DFT results

Boltzmann equation in r²SCAN+rVV10 predicts that BN in F-43m (temperature: 300) has a mean lattice thermal conductivity in r2SCAN with dispersion forces at 300 K of 867.9 W/(m K), a lattice thermal conductivity in its worst direction at 300 K by the Boltzmann equation in r2SCAN of 867.87 W/(m K), a ratio of the best direction's lattice thermal conductivity to the worst's at 300 K by the Boltzmann equation in r2SCAN of 1.00, a mean width of the phonons, as a share of their frequency, at 300 K by the Boltzmann equation in r2SCAN of 0.00 % and a share of the lattice thermal conductivity that is tunnelling between modes at 300 K by the Boltzmann equation in r2SCAN of 0.00 %. Experimentally, BN (F-43m) has a thermal conductivity of 6 W/(cm K), or 600 W/(m K) (cubic, 300 K).

Boltzmann equation in r²SCAN+rVV10 gives Mg2SeS in R-3m (temperature: 300) a mean lattice thermal conductivity in r2SCAN with dispersion forces at 300 K of 6 W/(m K), a lattice thermal conductivity in its worst direction at 300 K by the Boltzmann equation in r2SCAN of 5.95 W/(m K), a ratio of the best direction's lattice thermal conductivity to the worst's at 300 K by the Boltzmann equation in r2SCAN of 1.01, a mean width of the phonons, as a share of their frequency, at 300 K by the Boltzmann equation in r2SCAN of 1.98 % and a share of the lattice thermal conductivity that is tunnelling between modes at 300 K by the Boltzmann equation in r2SCAN of 3.32 %.